DFT results

DFT-r2SCAN gives HfMnPd2 (space group I4/mmm) an atomic volume of 16.2 Å³ per atom.